| Compound | Space group | Theory | Result |
|---|---|---|---|
| cobalt triphosphide skutterudite | - | r²SCAN | nearest neighbours (Co–P) 2.22 Å |
| Cu3V2O8 | P21/c | r²SCAN | nearest neighbours (V–O) 1.67 Å; nearest neighbours (Cu–O) 1.90 Å |
| S1 Se1 Te1 Zr1 | P2$_1$/m | r2SCAN+rVV10 | nearest neighbours (Te–Se) 2.57 Å; nearest neighbours (Zr–S) 2.60 Å |
| Ca2Co12P7 | P-6 | r²SCAN | nearest neighbours (Co–P) 2.12 Å; nearest neighbours (Ca–P) 2.79 Å |
| Bi1 Ca1 Cs1 O3 | P2$_1$/m | r2SCAN+rVV10 | nearest neighbours (Bi–O) 2.04 Å; nearest neighbours (Ca–O) 2.23 Å; nearest neighbours (Cs–O) 2.84 Å |
| Cu2PS5 | P1 | r2SCAN+rVV10 | nearest neighbours (P–S) 1.99 Å; nearest neighbours (S–S) 2.07 Å; nearest neighbours (Cu–S) 2.25 Å |
| rock-salt tantalum monocarbide | Fm$\bar{3}$m | r²SCAN | nearest neighbours (Ta–C) 2.23 Å |
| Ta$_4$AlC$_3$ MAX phase | - | r²SCAN | nearest neighbours (Ta–C) 2.15 Å; nearest neighbours (Ta–Al) 2.86 Å |
| Se8 Ti5 | C2/m | r²SCAN | nearest neighbours (Ti–Se) 2.50 Å |
| Y3CoAlS7 | P63 | r²SCAN | nearest neighbours (Al–S) 2.23 Å; nearest neighbours (Co–S) 2.44 Å; nearest neighbours (Y–S) 2.75 Å |
| Mg2I3Cl | C2/m | r2SCAN+rVV10 | nearest neighbours (Mg–Cl) 2.52 Å; nearest neighbours (Mg–I) 2.85 Å |
| Ag2 Ga2 S1 Te3 | C2 | r2SCAN+rVV10 | nearest neighbours (Ga–S) 2.32 Å; nearest neighbours (Ag–S) 2.52 Å; nearest neighbours (Ga–Te) 2.61 Å |
| defect chalcopyrite cobalt thiogallate | - | r²SCAN | nearest neighbours (Ga–S) 2.28 Å; nearest neighbours (Co–S) 2.29 Å |
| Ba1 Ge1 Ru1 | P4/nmm | r2SCAN+rVV10 | nearest neighbours (Ru–Ge) 2.49 Å; nearest neighbours (Ba–Ru) 3.26 Å |
| ZrTa2C3 | Immm | r²SCAN | nearest neighbours (Ta–C) 2.24 Å; nearest neighbours (Zr–C) 2.27 Å |
| Ni1 S6 Ta2 | C2/m | r2SCAN+rVV10 | nearest neighbours (Ni–S) 2.18 Å; nearest neighbours (Ta–S) 2.47 Å |
| boehmite (aluminium oxyhydroxide) | Cmc2$_1$ | r2SCAN+rVV10 | nearest neighbours (O–H) 0.99 Å; nearest neighbours (Al–O) 1.88 Å |
| copper disulfide | Pnnm | r²SCAN | nearest neighbours (S–S) 2.02 Å; nearest neighbours (Cu–S) 2.44 Å |
| Ni1 S8 Ti4 | C2/m | r²SCAN | nearest neighbours (Ti–S) 2.39 Å; nearest neighbours (Ni–S) 2.40 Å |
| wurtzite gallium(III) phosphide | - | r²SCAN | nearest neighbours (Ga–P) 2.36 Å |
| Y3BiO7 | P-1 | r²SCAN | nearest neighbours (Bi–O) 2.05 Å; nearest neighbours (Y–O) 2.20 Å |
| Al1 Hf1 Sc2 | P4/mmm | r²SCAN | nearest neighbours (Hf–Al) 3.08 Å; nearest neighbours (Sc–Sc) 3.08 Å |
| Bi1 Ge1 Pd1 | C2/m | r2SCAN+rVV10 | nearest neighbours (Pd–Ge) 2.50 Å; nearest neighbours (Pd–Bi) 2.86 Å |
| Bi1 In1 Se1 | Pnma | r2SCAN+rVV10 | nearest neighbours (In–Se) 2.65 Å; nearest neighbours (Bi–In) 2.88 Å |
| Ca2GeI6 | P-31m | r2SCAN+rVV10 | nearest neighbours (Ge–I) 3.02 Å; nearest neighbours (Ca–I) 3.12 Å |
| ZrSiS | P4/nmm | r²SCAN | nearest neighbours (Si–Si) 2.51 Å; nearest neighbours (Zr–S) 2.66 Å |
| N5 Zr8 | P$\bar{4}$m2 | r²SCAN | nearest neighbours (Zr–N) 2.18 Å |
| Mg1 O20 V8 | Pm | r2SCAN+U+rVV10 | nearest neighbours (V–O) 1.57 Å; nearest neighbours (Mg–O) 1.98 Å |
| silicon monotelluride | C2 | r2SCAN+rVV10 | nearest neighbours (Si–Si) 2.37 Å; nearest neighbours (Si–Te) 2.53 Å |
| V2B3 | Cmcm | r²SCAN | nearest neighbours (B–B) 1.72 Å; nearest neighbours (V–B) 2.20 Å |
| B1 quicklime | - | r²SCAN | nearest neighbours (Ca–O) 2.40 Å |
| HP2-silicon disulfide | - | r²SCAN | nearest neighbours (Si–S) 2.13 Å |